DFT results

* KNaBeGeBr6 (R3): hybrid DFT (HSE06) theoretical band gap 4.60 eV
* tetragonal Co2CuAl3 (P4/mmm), (100)-plane biaxial strain: -0.75%: r2SCAN+rVV10 theoretical band gap 0.00 eV
* COS (R3m), at 4.5 GPa: rev-vdW-DF2 theoretical band gap 3.92 eV
* rhombohedral hafnium disulphide (R-3m): hybrid DFT (HSE06) theoretical band gap 1.95 eV; vs measured: HfS2 (P-3m1): band gap = 2.0 eV (indirect)